First-principles data

According to r2SCAN, monoclinic SrRh2Bi2 (space group P2_1/m) has a K0 of 86 GPa. According to r2SCAN+rVV10, trigonal Ta2CSeS (space group P3m1) has a K0 of 76 GPa. According to r2SCAN, orthorhombic LaRh2Al5 (space group Immm) has a K0 of 98 GPa. According to r2SCAN, monoclinic Sc4SnO (space group C2/c) has a K0 of 81 GPa. According to r2SCAN+rVV10, monoclinic C10H10ClNO3 (space group P2_1) has a K0 of 15 GPa. According to r2SCAN, V5SiB2 (space group I4/mcm) has a K0 of 240 GPa. According to r2SCAN, hexagonal SrLaSn (space group P6_3/mmc) has a K0 of 40 GPa. According to r2SCAN, hexagonal CaPt2Si (space group P6_222) has a K0 of 132 GPa. At the r2SCAN level, tetragonal ZrTaCu2Ge4 (space group P4mm) shows a K0 of 143 GPa. According to r2SCAN, monoclinic Sc4CTe2Se (space group P2/m) has a K0 of 86 GPa. At the r2SCAN level, Ba2Sr7 (space group P-3m1) shows a K0 of 12 GPa. At the r2SCAN level, hexagonal ThPtAl (space group P-62m) shows a K0 of 129 GPa.